Computed values

Q: What does GGA-PBEsol give for silicon-site vanadium in Zr3SiO8 (#215) (1 of 4 replaced)?
A: The net spin moment of the cell is 1 μB and the largest spin moment on one atom is 0.928 μB.

Task: estimate the GGA-PBE result for germanium-site bismuth (next to 3 Ge and 1 Si) in Ge3Si2C (#156) (1 of 12 replaced).
Answer: density of states within about 0.4 eV of the Fermi level 0.181 states/eV per atom

Q: What does SevenNet-0 (machine-learned potential) give for TiNbSi4 (F222)?
A: The lowest optical phonon at the zone centre (negative if imaginary) is 144.7 cm⁻¹.

Q: What does r²SCAN give for a neutral carbon vacancy in Ge5C (#156) (simulation box of 24 atoms)?
A: The mean outward shift of the defect site's first shell of neighbours is -0.207 Å and the largest shift of a host atom is 1.245 Å.

Task: estimate the GGA-PBE result for the CuO (101) surface (#131) (10.3 Å thick).
Answer: surface energy 0.59 J/m2

Task: estimate the LDA result for Zn substituting for Ga in InGaAsSb (R3m) (under +1.5% of biaxial strain in the (0001) plane (on the ordered crystal's own axes), 25% Zn).
Answer: density of states within about 0.4 eV of the Fermi level 0.202 states/eV per atom

Task: estimate the PBE+D3(BJ) result for a two-dimensional crystal of ordered AlTe0.5Se0.5 (#160) (1 layer thick) (remark: doubtful).
Answer: ionization potential 5.34 eV

Q: What does GGA-PBEsol give for a neutral N vacancy (site 5 of 6) in InAlBN3 (Cm) (36-atom cell, from the pure elements)?
A: The formation energy is 3.85 eV.

Task: estimate the GGA-PBE result for Ta3B2 (P4/mbm).
Answer: density of states within about 0.4 eV of the Fermi level 0.288 states/eV per atom

Q: What does LAK give for a neutral carbon-on-silicon antisite defect (site 1 of 2) in Ge5Si2C (#156) (simulation box of 32 atoms)?
A: The density of states within about 0.4 eV of the Fermi level is 0.081 states/eV per atom.

Q: What does GGA-PBE give for the Li2CaSi (110) surface (#123) (7.5 Å thick)?
A: The work function is 3.11 eV.

Task: estimate the GGA-PBEsol result for a neutral antimony vacancy in Mg4AlSb (#166) (simulation box of 24 atoms).
Answer: mean outward shift of the defect site's first shell of neighbours -0.196 Å and largest shift of a host atom 0.292 Å

Task: estimate the vdW-DF2 result for the (100) surface of TaMoN (P4/nmm) (4.6 Å film).
Answer: density of states within about 0.2 eV of the Fermi level 0.802 states/eV per atom

Q: What does r²SCAN give for a neutral iodine vacancy (site 2 of 2) in TlGeI3 (#63) (30-atom supercell, referenced to the pure elements) (remark: doubtful)?
A: The formation energy is 2.57 eV.

Task: estimate the RPBE result for a neutral titanium vacancy in Mg2TiSiO6 (#146) (40-atom supercell, referenced to the pure elements) (remark: doubtful: it includes the strain energy of another functional's geometry).
Answer: formation energy 13.81 eV

Task: estimate the GGA-PBEsol result for InGa2Al2P2As3 (#6).
Answer: electron effective mass 0.08 m_e